DFT results

CeEu2Si4 (space group Immm) | r2SCAN | average QTAIM charge of Ce: 1.37 e | average QTAIM charge of Eu: 1.13 e | average QTAIM charge of Si: -0.91 e
Cs2NaSb (space group P6_3/mmc, No. 194) | r2SCAN+rVV10 | Cs 5p electron count per atom (filled states): 6.0 | mean energy of the filled cesium 5p states measured from the valence band edge: -9.57 eV | Sb 5s electron count per atom (filled states): 1.8 | mean energy of the filled antimony 5s states measured from the valence band edge: -7.15 eV | Sb 5p electron count per atom (filled states): 4.7 | mean energy of the filled antimony 5p states measured from the valence band edge: -0.35 eV
Sc2TeSe (space group P6_3/mmc, No. 194) | r2SCAN | minimum scandium–selenium bond distance d_min: 2.70 Å | minimum scandium–tellurium bond distance d_min: 2.97 Å
Au6Sn12Ge (space group R-3, No. 148) | r2SCAN | electronic density of states N(EF) with SO coupling: 0.33 per eV per atom
Cs2WBr2Cl4 (space group I4/mmm) | r2SCAN+U+rVV10 shifted to the HSE06 gap | refractive index in the long-wavelength limit: 1.92 | electronic contribution to the dielectric constant: 3.70 | real refractive index (589 nm): 2.01 | long-wavelength refractive-index anisotropy: 0.003 | 589 nm birefringence: 0.022 | energy at which direct absorption first reaches 1 per micrometre: 3.19 eV
HfTi5Pt6 (space group Cmmm, No. 65) | r2SCAN | saturation magnetisation μ_0M_s: 0.010 T | spin polarization P at the Fermi energy: 7 %
Ba2GeSi3 (space group Fmmm, No. 69) | r2SCAN | average QTAIM charge of Ba: 1.18 e | average QTAIM charge of Ge: -0.71 e | average QTAIM charge of Si: -0.55 e
LaBiS (space group I4/mmm, No. 139) | r2SCAN+rVV10 | density of states at the Fermi level: 0.089 per eV per atom
CaCu5-type YFe5 (space group P6/mmm, No. 191) | r2SCAN | yttrium electric field gradient (Vzz): 7.62 ×10²¹ V/m² | ηQ(Y): 0.00
SrGaGe (space group P63/mmc) | r2SCAN | gallium electric field gradient (Vzz): 1.92 ×10²¹ V/m² | ηQ(Ga): 0.00 | magnitude of the Ga quadrupole coupling constant: 7.95 MHz | highest zero-field quadrupole resonance frequency of the Ga nuclei: 3.97 MHz | germanium electric field gradient (Vzz): -2.68 ×10²¹ V/m² | ηQ(Ge): 0.00
K2Li3GaO4 (space group P2_1/c, No. 14) | r2SCAN | average QTAIM charge of K: 0.81 e | average QTAIM charge of Li: 0.88 e | average QTAIM charge of Ga: 1.78 e | average QTAIM charge of O: -1.51 e
La3SnAs (space group Pnma, No. 62), 119Sn Mössbauer spectrum | r2SCAN+rVV10 | Sn isomer shift δ (vs. CaSnO3 or SnO2): 1.86 mm/s | tin quadrupole splitting Δ: 0.42 mm/s | tin electric field gradient (Vzz): 4.38 ×10²¹ V/m² | ηQ(Sn): 0.99
La4IrPtAg2 (space group P2/m, No. 10) | r2SCAN | C46: 10.0 GPa
Zr5TaRu4 (space group P4/mmm, No. 123) | r2SCAN | resistivity × MFP, worst axis: 30.2 ×10⁻¹⁶ Ω m²
Rb2NaPaSe4 (space group P2/m, No. 10) | r2SCAN+rVV10 | m* of holes at 3° from the normal to (001): 1.4 m0 | hole effective mass along the b axis: 1.8 m0 | effective hole mass along a direction 3° from the a axis: 5.1 m0
AgMg2GaSe4 (space group I-42m, No. 121) | r2SCAN+rVV10 | energy separation between the two highest valence bands: 0.03 eV